ScBN₂ (P3m1, #156) / r2SCAN meta-GGA / theoretical band gap 1.7 eV
Hg2ClI (I4mm) / DFT-LDA / theoretical band gap 1.8 eV
ZnIn₂S₂Se₂ (Cmm2, #35) / SevenNet-0+D3(BJ) (machine-learned potential) / lowest Γ-point phonon frequency excluding acoustic modes (imaginary reported as negative) 53.38 1/cm
MgZnAl4O8 (F-43m) / DFT (PBE) / theoretical band gap 4.3 eV